Sc₄Ni₂Ga₅ [P2/m] | DFT (r2SCAN) | small-sphere absorption in water over the 400–700 nm range: 17 μm²/μm³ | small-sphere absorption in water over the 700–1350 nm range: 4.7 μm²/μm³
Cu₆AgAu₅ [Cmmm] | DFT (r2SCAN) | small-sphere absorption in water over the 400–700 nm range: 31 μm²/μm³ | small-sphere absorption in water over the 700–1350 nm range: 1.3 μm²/μm³
Ba3Pd2Ag [R-3c] | DFT (r2SCAN) | small-sphere absorption in water over the 400–700 nm range: 25 μm²/μm³ | small-sphere absorption in water over the 700–1350 nm range: 8.6 μm²/μm³
La3Al4Si6 [P-3m1] | DFT (r2SCAN) | small-sphere absorption in water over the 400–700 nm range: 12 μm²/μm³ | small-sphere absorption in water over the 700–1350 nm range: 7.2 μm²/μm³
Ta₂MnFe₃ [R-3m] | DFT (r2SCAN) | small-sphere absorption in water over the 400–700 nm range: 11 μm²/μm³ | small-sphere absorption in water over the 700–1350 nm range: 3.2 μm²/μm³
SrPd₂Ga₃ [Cmcm] | DFT (r2SCAN) | small-sphere absorption in water over the 400–700 nm range: 19 μm²/μm³ | small-sphere absorption in water over the 700–1350 nm range: 6.5 μm²/μm³
Mg₂ZrRh₄Ge [P4/mmm] | DFT (r2SCAN) | small-sphere absorption in water over the 400–700 nm range: 13 μm²/μm³ | small-sphere absorption in water over the 700–1350 nm range: 4.9 μm²/μm³
Hf₃Zr₃IrSb₂ [P-62m] | DFT (r2SCAN) | small-sphere absorption in water over the 400–700 nm range: 15 μm²/μm³ | small-sphere absorption in water over the 700–1350 nm range: 4.5 μm²/μm³
SrPd₂Al₅ [Immm] | DFT (r2SCAN) | small-sphere absorption in water over the 400–700 nm range: 17 μm²/μm³ | small-sphere absorption in water over the 700–1350 nm range: 5.4 μm²/μm³
half-Heusler HoAuPb | DFT (r2SCAN) | small-sphere absorption in water over the 400–700 nm range: 12 μm²/μm³ | small-sphere absorption in water over the 700–1350 nm range: 2.0 μm²/μm³
Zr₉Mo₄Rh [P6₃/mmc] | DFT (r2SCAN) | small-sphere absorption in water over the 400–700 nm range: 12 μm²/μm³ | small-sphere absorption in water over the 700–1350 nm range: 3.6 μm²/μm³
Ni₅Si₃ [Cmmm] | DFT (r2SCAN) | small-sphere absorption in water over the 400–700 nm range: 18 μm²/μm³ | small-sphere absorption in water over the 700–1350 nm range: 7.8 μm²/μm³
MgAu₁₂Al₆ [R-3] | DFT (r2SCAN) | small-sphere absorption in water over the 400–700 nm range: 16 μm²/μm³ | small-sphere absorption in water over the 700–1350 nm range: 3.1 μm²/μm³
YPd₇As₂ [I4/mmm] | DFT (r2SCAN) | small-sphere absorption in water over the 400–700 nm range: 15 μm²/μm³ | small-sphere absorption in water over the 700–1350 nm range: 5.7 μm²/μm³
La₄Ni₃Ru [Pmm2] | DFT (r2SCAN) | small-sphere absorption in water over the 400–700 nm range: 13 μm²/μm³ | small-sphere absorption in water over the 700–1350 nm range: 4.1 μm²/μm³
YRhGa [Pnma] | DFT (r2SCAN) | small-sphere absorption in water over the 400–700 nm range: 16 μm²/μm³ | small-sphere absorption in water over the 700–1350 nm range: 5.9 μm²/μm³
Ag₃Au₂Sn [Fddd] | DFT (r2SCAN) | small-sphere absorption in water over the 400–700 nm range: 20 μm²/μm³ | small-sphere absorption in water over the 700–1350 nm range: 2.6 μm²/μm³
Co2HfIn [Fm-3m] | DFT (r2SCAN) | small-sphere absorption in water over the 400–700 nm range: 12 μm²/μm³ | small-sphere absorption in water over the 700–1350 nm range: 5.8 μm²/μm³
La₂RhAgC [P4/mmm] | DFT (r2SCAN) | small-sphere absorption in water over the 400–700 nm range: 24 μm²/μm³ | small-sphere absorption in water over the 700–1350 nm range: 6.3 μm²/μm³
Ti₄Rh₃Ir [P4/mmm] | DFT (r2SCAN) | small-sphere absorption in water over the 400–700 nm range: 10 μm²/μm³ | small-sphere absorption in water over the 700–1350 nm range: 5.3 μm²/μm³
CrCo₅Al₄ [P4/mmm] | DFT (r2SCAN) | small-sphere absorption in water over the 400–700 nm range: 12 μm²/μm³ | small-sphere absorption in water over the 700–1350 nm range: 5.5 μm²/μm³
Mg₃Al₈ [C2/m] | DFT (r2SCAN) | small-sphere absorption in water over the 400–700 nm range: 3.8 μm²/μm³ | small-sphere absorption in water over the 700–1350 nm range: 1.4 μm²/μm³
SrPd₅P₃ [Cmcm] | DFT (r2SCAN) | small-sphere absorption in water over the 400–700 nm range: 22 μm²/μm³ | small-sphere absorption in water over the 700–1350 nm range: 5.8 μm²/μm³
CaRh2Al3 [Cmcm] | DFT (r2SCAN) | small-sphere absorption in water over the 400–700 nm range: 26 μm²/μm³ | small-sphere absorption in water over the 700–1350 nm range: 7.0 μm²/μm³